amorphous Al2O3 film between (110)-oriented molybdenum electrodes, Mo atom (bonded to 10 Mo at 2.56 to 3.20 Å and 1 Al at 2.57 Å; in the electrode's outer plane) in a stack / r2SCAN ΔSCF (remark: atoms' shifts narrowly missed their lab check; one small model of the interface; the stack has a lower, rebuilt form) / molybdenum 3d5/2 photoelectron binding energy E_b below the Fermi level, calibrated to one experimental reference line 227.54 eV / Mo 3d core-level shift relative to the mean binding energy inside the electrode -0.53 eV
adsorbate-free Mo(110), surface Mo atom (bonded to 10 Mo, and to C of the adsorbate; level with the adsorbate-free surface's top heavy atom; one of 2 alike) beside the adsorbed product of the step OMe* → O* + CH3* (earlier: OMe is adsorbed alone), adsorbed at an areal density of 0.89/nm² / PBEsol ΔSCF on r2SCAN+rVV10 geometries (remark: the product may have lower forms) / binding energy of the Mo 3d5/2 photoemission line (zero at the Fermi level, calibrated using one measured line) 227.76 eV / ΔE_B(Mo 3d5/2) relative to the substrate line -0.14 eV
adsorbate-free Pt(111), Mo atom (in C5MoO5; bonded to 5 C, and to 2 Pt of the surface) of the adsorbed product of the step Mo(CO)6 → Mo(CO)5* + CO*, adsorbed at an areal density of 0.94/nm² / RPBE ΔSCF on r2SCAN+rVV10 geometries (remark: its lab check passed, but had no case like this; the program warned about the relaxation's electronic state; its calibration, in a metal, may not carry over; the product may have lower forms; less sure for a transition metal in a compound) / binding energy of the Mo 3d5/2 photoemission line (zero at the Fermi level, calibrated using one measured line) 227.68 eV
bare RuAl(110), Mo atom (bonded to 6 F, and to Ru of the surface) of intact adsorbed MoF6, coverage 1.00 per nm² / PBEsol ΔSCF on r2SCAN+rVV10 geometries (remark: its lab check passed, but had no case like this; partly dissociated, with a bond stretched by over 18%; its calibration, in a metal, may not carry over; at best metastable, as a reacted form is lower; less sure for a transition metal in a compound) / binding energy of the Mo 3d5/2 photoemission line (zero at the Fermi level, calibrated using one measured line) 230.07 eV
4H-SiC(0001), with one H on each top Si atom, Mo atom (in ClMoO2; bonded to 2 O and Cl, and to Si of the surface) of the adsorbed product of the step Si-H* + MoO2Cl2 → Si-MoO2Cl* + HCl, coverage 1.02 per nm² / PBEsol ΔSCF on r2SCAN+rVV10 geometries (remark: its lab check passed, but had no case like this; its calibration, in a metal, may not carry over; the product may have lower forms; less sure, as electrons probably drifted into a level that the hole pulls down; less sure for a transition metal in a compound) / BE(Mo 3d5/2) relative to E_vac of the surface prior to adsorption (single-line experimental calibration) 236.22 eV
adsorbate-free Cu(111), Mo atom (in Cl2Mo; bonded to 2 Cl, and to 4 Cu of the surface) of the adsorbed product of the step MoCl3* → MoCl2* + Cl* (earlier: MoCl5 dissociates at its bond to Cl, then the fragment gives Cl to the face), adsorbed at an areal density of 1.14/nm² / RPBE ΔSCF on r2SCAN+rVV10 geometries (remark: its lab check passed, but had no case like this; its calibration, in a metal, may not carry over; the product may have lower forms; about the mean of a spin-split line; less sure for a transition metal in a compound) / binding energy of the Mo 3d5/2 photoemission line (zero at the Fermi level, calibrated using one measured line) 227.59 eV
bare NiAl(110), Mo atom (bonded to 6 F, and to Ni of the surface) of intact adsorbed MoF6, coverage 1.08 per nm² / RPBE ΔSCF on r2SCAN+rVV10 geometries (remark: its lab check passed, but had no case like this; partly dissociated, with a bond stretched by over 18%; its calibration, in a metal, may not carry over; about the mean of a spin-split line; less sure for a transition metal in a compound) / binding energy of the Mo 3d5/2 photoemission line (zero at the Fermi level, calibrated using one measured line) 229.87 eV
bare C54-TiSi2(001), Mo atom (in ClMoO2; bonded to 2 O and Cl, and to 2 Si and Ti of the surface) of reacted MoO2Cl2 (split into ClMoO2 (on Si and Ti) and Cl (on Ti)), coverage 0.64 per nm² / RPBE ΔSCF on r2SCAN+rVV10 geometries (remark: its lab check passed, but had no case like this; the thin slab distorts; the surface is metastable, as it has a lower form; its calibration, in a metal, may not carry over; other products may be lower; less sure for a transition metal in a compound) / binding energy of the Mo 3d5/2 photoemission line (zero at the Fermi level, calibrated using one measured line) 228.51 eV
gaseous dichlorodioxomolybdenum (MoO2Cl2), Mo atom (bonded to 2 O and 2 Cl), gas phase, single molecule / RPBE ΔSCF on r2SCAN+rVV10 geometries (remark: its lab check passed, but lacked some of these elements; its calibration, in a metal, may not carry over; functionals disagree widely; less sure for a transition metal in a compound) / Mo 3d5/2 photoelectron peak position on a vacuum-referenced binding-energy scale calibrated with one experimental line 239.15 eV
Ru(0001), with a quarter layer of O in hcp hollows (2×2), Mo atom (in Cl3MoO; bonded to O and 3 Cl, and to O and Ru of the surface) of reacted MoOCl4 (split into Cl3MoO (on O and Ru) and Cl (on Ru)), coverage 0.99 per nm² / r2SCAN ΔSCF on r2SCAN+rVV10 geometries (remark: its lab check passed, but had no case like this; its calibration, in a metal, may not carry over; other products may be lower; less sure for a transition metal in a compound) / binding energy of the Mo 3d5/2 photoemission line (zero at the Fermi level, calibrated using one measured line) 229.30 eV